* BaIr₂In₉ in P6/mmm, (101̄0) slab, outermost layer 2 In, subsurface Ir: r2SCAN vacuum work function 4.0 eV
* Sc₁₀Ge₆C in P3̄1m, (101̄1) slab, outermost layer Sc, subsurface Ge: r2SCAN vacuum work function 3.1 eV
* walstromite (BaCa₂Si₃O₉), Nd_Ca center, site 2i at 0.27 0.22 0.49, in the growth that favours it most: r2SCAN with HSE06 band edges defect formation energy E^f for a mid-gap Fermi level -0.78 eV
* La₃SbO₃ in C2/m, (100) slab, outermost layer O, subsurface La₂Sb: r2SCAN surface energy per unit area 0.6 J/m^2
* SrTeSe₂ in Pm, Cl_Se center, site 2c at 0.51 0.25 0.14, in the growth that favours it most: r2SCAN+rVV10 with HSE06 band edges defect formation energy E^f for a mid-gap Fermi level 0.77 eV
* FeAl3Si2 in Pbcn, dilute In solute: r2SCAN (remark: it replaces Al; with a chemical potential of -0.04 eV for the replaced atom) heat of solution ΔH_sol from the pure element 1.02 eV
* tetragonal BiOCl in P4/nmm, S_Cl center: r2SCAN+rVV10 with HSE06 band edges (remark: further charges may be stable) zero-phonon line (ZPL) for electron capture at q = 0 2.28 eV, reorganization energy for electron capture by the q = 0 defect 0.78 eV, mean energy of the phonons coupled to electron capture by a center of charge 0 33 meV, Huang–Rhys factor S (lower bound, electron capture, q = 0) 23.4, classical electron capture barrier ΔEb (initial charge 0) 0.73 eV, photoluminescence peak energy for radiative recombination of a conduction-band electron with the defect in charge state 0 1.50 eV
* anatase TiO2 in I41/amd, interstitial Cl: HSE06 (+/3+) charge transition level above the VBM 1.91 eV, (+/3+) charge transition level below the CBM 1.76 eV, (−/+) charge transition level above the VBM 2.41 eV, (−/+) charge transition level below the CBM 1.25 eV
* FeCr₂Se₄ in C2/m, (100) slab, outermost layer Cr, subsurface Se: r2SCAN surface energy per unit area 0.7 J/m^2
* Ta₂W in I4/mmm, (101) slab, outermost layer Ta, subsurface W: r2SCAN vacuum work function 3.8 eV
* HfZrO₄ in P2₁, P_O center, site 2a at 0.43 0.14 0.37, in the growth that favours it most: r2SCAN with HSE06 band edges (remark: further charges may be stable) formation energy in the +3 charge state with the Fermi level at the valence band maximum -4.32 eV, formation energy in the +2 charge state with the Fermi level at the valence band maximum -1.21 eV, formation energy in the +1 charge state with the Fermi level at the valence band maximum 1.18 eV, formation energy in the 0 charge state with the Fermi level at the valence band maximum 4.48 eV, formation energy in the -1 charge state with the Fermi level at the valence band maximum 7.59 eV
* La₀.₇₅Mg₀.₂₅CoGe in P4/nmm, random substitutional alloy: r2SCAN volume per atom 20 Å^3/atom
* RuAsTe in P2₁/c, Hᵢ center: HSE06 (remark: further charges may be stable) (−/+) charge transition level above the VBM 1.60 eV, (−/+) charge transition level below the CBM 0.04 eV
* Ca₆MnN₅ in P6₃/mcm, (101̄1) slab, outermost layer Ca, subsurface N, N, Ca, Ca and Ca, from the bulk band edges: r2SCAN E_vac − E_CBM 1.4 eV
* Be₂GeSiAs₄ in I4̄, self-trapped hole (STH): r2SCAN (remark: no self-trapped carrier was found) stabilisation energy of the self-trapped state 0.00 eV
* YAuGe in P6₃mc, (101̄0) slab, outermost layer a half layer of Y, subsurface AuGe: r2SCAN vacuum work function 2.4 eV
* Ca₅MgTe₆ in C2/m, Nd_Ca center, site 4g at 0 0.33 0: r2SCAN+rVV10 with HSE06 band edges zero-phonon line for hole capture in charge state 0 2.16 eV, lattice relaxation energy for hole capture by the 0 charge state 0.21 eV, free-to-bound emission peak (radiative hole capture, initial q = 0) 1.96 eV, luminescence band width at 300 K for capture of a hole by the defect with charge 0 0.24 eV
* EuAl₂Ge₂ in P3̄m1, (0001) slab, outermost layer a half layer of Eu, subsurface Ge: r2SCAN atom-projected moment m of the Eu atoms closest to the surface 6.87 μ_B
* Fe5Co in P-3m1, (0001) surface, ending in Fe over Fe and Fe and, on the other side, ending in Fe over Co: r2SCAN mean surface energy γ 2.70 J/m^2, isotropic part of the mean tensile surface stress 1.4 N/m
* Ca₃Ge₄ in P6₃/m, V_Ge center, site 12i at 0.09 0.35 0.1, in the growth that favours it most: r2SCAN with HSE06 band edges (remark: further charges may be stable) defect formation energy E^f for a mid-gap Fermi level 1.17 eV
* Bi₃GaS₆ in Cmc2₁, Bi_Ga center, in the growth that favours it most: r2SCAN+rVV10 with HSE06 band edges (remark: further charges may be stable) formation energy in the +2 charge state with the Fermi level at the valence band maximum -0.05 eV, formation energy in the +1 charge state with the Fermi level at the valence band maximum 0.54 eV, formation energy in the 0 charge state with the Fermi level at the valence band maximum 1.19 eV
* BaSnF₆ in R3̄, Nb_Sn center: HSE06 (0/+) charge transition level above the VBM 5.46 eV, (0/+) charge transition level below the CBM 2.39 eV, (−/0) charge transition level above the VBM 7.28 eV, (−/0) charge transition level below the CBM 0.56 eV
* B1 CdO, small electron polaron: r2SCAN (remark: no self-trapped carrier was found) stabilisation energy of the self-trapped state 0.00 eV
* hexagonal CdTe, Ag_Cd center: r2SCAN+rVV10 with HSE06 band edges (−/0) charge transition level above the VBM 0.13 eV, (−/0) charge transition level below the CBM 1.48 eV [experimental value: CdTe (F-43m): defect level above the valence band = 107.5 meV, or 0.1075 eV (for Ag, acceptor on Cd site, 1s3/2 ground state), defect level above the valence band = 108 meV (for Ag, acceptor, substitutional, photoluminescence)]
* LaSiP₃ in P2₁/c, V_P center, site 4e at 0.32 0.71 0.74: DD-RSH-CAM (remark: further charges may be stable) (0/+) charge transition level above the VBM 1.19 eV, (0/+) charge transition level below the CBM 0.02 eV
* cubic CaF₂, O_F–Y_Ca center: r2SCAN (0/+) charge transition level above the VBM 2.02 eV
* CaTi₂O₅ in Pbam, Nb_Ti center, site 4h at 0.12 0.64 0.5: DD-RSH-CAM (+/2+) charge transition level above the VBM 0.62 eV, (+/2+) charge transition level below the CBM 4.90 eV
* Li3BO3 in P21/c, Ce on Li's site, site 4e at 0.01 0.23 0.48: HSE06 (2−/0) charge transition level above the VBM 6.36 eV, (2−/0) charge transition level below the CBM 0.91 eV
* altaite (PbTe), La_Pb center, in the growth that favours it most: r2SCAN+rVV10 with HSE06 band edges formation energy in the +1 charge state with the Fermi level at the valence band maximum -0.74 eV, formation energy in the 0 charge state with the Fermi level at the valence band maximum 0.41 eV
* K2Zn(H2P2O7)2·2H2O in P-1, Li on Zn's site, in the growth that favours it most: r2SCAN with HSE06 band edges formation energy in the +1 charge state with the Fermi level at the valence band maximum 1.43 eV, formation energy in the 0 charge state with the Fermi level at the valence band maximum 1.68 eV, formation energy in the -1 charge state with the Fermi level at the valence band maximum 3.90 eV
* Sr₄RhTaO₈ in Cmmm, Oᵢ center, in the growth that favours it most: r2SCAN with HSE06 band edges (remark: further charges may be stable) formation energy in the 0 charge state with the Fermi level at the valence band maximum 1.56 eV, formation energy in the -1 charge state with the Fermi level at the valence band maximum 3.24 eV, formation energy in the -2 charge state with the Fermi level at the valence band maximum 4.73 eV
* Zn₂Sn₂As₃P in C2, Hᵢ center, in the growth that favours it most: r2SCAN+rVV10 with HSE06 band edges defect formation energy E^f for a mid-gap Fermi level 1.50 eV